| Formula | Symmetry | System | Method | True tensile stress (at 13.8% tensile strain) [GPa] | True tensile stress (at 14.4% tensile strain) [GPa] |
|---|---|---|---|---|---|
| hexagonal AlN | No. 186 | wurtzite structure, in tension along [10-10], other stresses relaxed | DFT-PBEsol | 36.4 | 36.5 |